Simulation summary

We ran transition-state theory on optB88-vdW//r2SCAN+rVV10 (no better than guessing on published processes) on the initial uptake of bis(cyclopentadienyl)cobalt with no inhibitor on bare W(110) versus amorphous SiO2 with 4.1 OH per nm² (precursor at 10 Pa) (remark: r2SCAN+rVV10 missed its lab check on sticking probabilities; first steps on ideal surfaces, not a film's selectivity; one patch of a glass that a learned potential made; the slab has a lower form; this approach missed its lab check on selectivity; uptake on W(110) may be too high) and found that its base-10 logarithm of the uptake rate on W(110) relative to SiO₂ at 150 °C is 7.1, its base-10 logarithm of the uptake rate on W(110) relative to SiO₂ at 250 °C is 5.6 and its base-10 logarithm of the uptake rate on W(110) relative to SiO₂ at 350 °C is 4.6.